With PBEsol, we obtain for tetragonal MgHg4Se5 in No. 119 a bulk elastic modulus of 50 GPa.
Calculations on monoclinic ZrPdS4 in No. 10 with vdW-DF yield a frequency of the lowest Γ-point optical mode (negative values denote imaginary frequencies) of -76.46 cm-1.